amorphous MoO3, OH coverage 4.1 nm⁻² (native MoOx model), reaction HfCp2Me2 → Hf(C5H5)2Me* + Me* (HfCp2Me2 = bis(cyclopentadienyl)dimethylhafnium), 1.46 nm² periodic slab, gas held at 10 Pa by transition-state theory on rev-vdW-DF2//r2SCAN+rVV10 (remark: this method missed its lab check on sticking probabilities; an upper limit; from a constrained structure, not a true saddle; one patch of a glass that a learned potential made; with estimated vibrations) → log10 of the net rate per site in s⁻¹ at 150 °C, ignoring competing reactions -5.1, log10 of the net rate per site in s⁻¹ at 250 °C, ignoring competing reactions -4.5, log10 of the net rate per site in s⁻¹ at 350 °C, ignoring competing reactions -4.1, log10 of the net rate per site in s⁻¹ at 450 °C, ignoring competing reactions -3.9